According to PBEsol, hexagonal N3NbV2 in #174 (+2.25% biaxial strain in the (0001) plane) has a density of states within about 0.2 eV of the Fermi level of 0.267 states/eV per atom, an energy relative to the unstrained cell of 20.52 meV/atom and a mean in-plane stress, positive in tension of 14.59 GPa. At the r2SCAN level, orthorhombic Co7Ni in #25 shows a density of states within about 0.2 eV of the Fermi level of 0.783 states/eV per atom, a spin polarisation near the Fermi level of -69.49 % and a largest spin moment on one atom of 1.838 μB.